Simulation summary

We ran r²SCAN on the (001) surface of MoAl4 (I4/m, no. 87) (d_slab = 10.5 Å) and found that its average nearest-neighbor distance is 2.643 angstrom, its slab thickness d between the centres of the outermost atoms is 8.864 angstrom and its shortest interatomic distance d_min is 2.624 angstrom.

We ran HSE on the (001) surface of monoclinic lead selenate (d_slab = 3.5 Å) and found that its average nearest-neighbor distance is 1.764 angstrom, its slab thickness d between the centres of the outermost atoms is 3.013 angstrom and its shortest interatomic distance d_min is 1.636 angstrom.